crystal; symmetry; system; theory; remark; result
trigonal S6 Sn1 Ti1 Zr1; P3m1; neutral H at an interstitial site, 36-site supercell, all Δμ = 0 relative to the elemental phases; LDA; doubtful: it includes the strain energy of another functional's geometry; energy of formation 0.9 eV
Y3Fe2Ge7; P2/m; Si substituting for Ge (site 4 of 4), 1 in 14; r2SCAN+rVV10; -; ΔE_sub -0.2 eV